{"formula": "Cd2As2O7", "sg": "P-1", "xc": "MACE-MPA-0 (machine-learned potential)", "bulk modulus B0 [GPa]": 86}